rhombohedral Al$_{2}$Cu$_{3}$Ni$_{3}$ (No. 166) / PET-OMat-S (machine-learned potential) / V/N 11.8 A^3/atom
cubic CGa$_{4}$ (No. 215) / LDA / V/N 15.5 A^3/atom